TaNbWSi6 (space group Fmm2) by DFT-r2SCAN -> lattice constant a 4.605 Å, lattice constant b 8.032 Å, lattice constant c 13.79 Å
AgZn₄(001) surface (space group #71), d_slab = 20.4 Å by PET-OMat-S (machine-learned potential) -> surface energy 0.94 J/m²
ScVB4, (11-20) film, about 8 Å thick by DFT-PBEsol -> lattice constant a 5.232 Å, lattice constant b 6.540 Å, mean distance to the nearest neighbour 1.939 Å, height between the outermost atoms 6.387 Å
MgCd4Se5 (space group I-4), (100) surface, 4.8 Å film by DFT-HSE06 -> ionization potential 6.44 eV
YTi₂Co₃ (space group #123) by MACE-MPA-0 (machine-learned potential) (remark: without LO-TO splitting) -> top optical phonon 273 cm⁻¹
Ca2Zn3Ge (space group Pmc21) by DFT (LDA) (remark: doubtful: it includes the strain energy of another functional's geometry) -> energy of formation -0.43 eV per atom
Li₄BaSrO₄ (space group #12) by DFT-r2SCAN -> computed band gap 3.94 eV
SrNiTeO₆(112̄0) surface (space group #149), d_slab = 7.5 Å by HISS (remark: doubtful: the cells may be in different spin or electronic states, so their differences needn't come from the stated change) -> computed band gap 2.83 eV
YHBrI (space group #164) by HISS+SOC -> computed band gap 4.21 eV
CoIn₆Bi₂(101̄0) surface (space group #189), d_slab = 20.7 Å by DFT-r2SCAN -> work function 4.29 eV
Sr₂SiCN₄ (space group #12), point defect Ga_Si, 1 of 4 replaced by MS2 -> net spin moment of the cell 1 μB, largest spin moment on one atom 0.339 μB
Pt₃Cu₅ (space group #65), point defect Cu_Pt× (next to 8 Cu and 4 Pt), Pt-rich environment, 32 atoms per supercell by DFT-PBEsol -> defect formation energy 0.13 eV
SrAg₄ (space group #139), point defect V_Ag× (8-fold site), periodic cell with 25 atoms by r2SCAN+SOC -> density of states within about 0.4 eV of the Fermi level 0.330 states/eV per atom
YScNi₂Zn (space group #44) by DFT-r2SCAN -> volume 17.0 Å³ per atom
hexagonal gallium(II) telluride (space group #194), point defect Cu_Te, 1 of 16 replaced by HSE06+D3(BJ) -> computed gap between filled and empty levels 0.000 eV
Ti3Co (space group Imm2), (100) surface, 5.7 Å film by DFT-r2SCAN -> work function 3.58 eV
MgLa₂MoO₆ (space group #148) by DFT-HSE06 -> largest spin moment on one atom 1.605 μB
AgAu2InSb2 (space group P-4m2), neutral Sb vacancy (site 2 of 2), 24-atom cell by r2SCAN+SOC -> density of states within about 0.4 eV of the Fermi level 0.348 states/eV per atom
BaBiO3 (space group P-1), Te substituting for Bi (site 2 of 2), 1 in 6 by DFT-HSE06 -> density of states within about 0.4 eV of the Fermi level 0.085 states/eV per atom
fergusonite lutetium niobate (space group #15) by sX-LDA -> computed widest gap near the Fermi level 5.149 eV, computed gap between filled and empty levels 5.149 eV
Ba₃MgTaNbO₉ (space group #156), point defect V_Ba× (site 3 of 3), 30-atom cell, chemical potentials of the pure elements by r2SCAN+D3(BJ) (remark: doubtful: it includes the strain energy of another functional's geometry) -> defect formation energy 10.15 eV
BaIr₂Sn₂, film with its surfaces parallel to the (010) planes, thickness t ≈ 12 Å (ordered-cell indices), Ge substitution at the outermost Sn sites by DFT-HSE06 -> density of states within about 0.2 eV of the Fermi level 0.352 states/eV per atom
CoTi₂Ge₂ (space group #127) by DFT-PBEsol -> computed band gap 0.00 eV
dreyerite (bismuth orthovanadate), (100) face, d_slab = 11.0 Å by DFT-HSE06 -> mean distance to the nearest neighbour 1.794 Å, distance between the film's outermost nuclei 9.836 Å, shortest distance between two atoms 1.643 Å